First-principles data

H diffusion in the Ru bulk; RPBE (remark: the same calculation in r2SCAN missed its lab check); excess energy of H on a substitutional site over the most favorable H configuration there: 2.27 eV; energy difference between interstitial H and the most stable state of H there: 0.00 eV
grain boundary diffusion of H along the Σ7 (321)[-111] symmetric tilt boundary in fcc Rh; RPBE (remark: the same calculation in r2SCAN missed its lab check); excess energy of H on a substitutional site over the most favorable H configuration there: 0.73 eV; energy difference between interstitial H and the most stable state of H there: 0.00 eV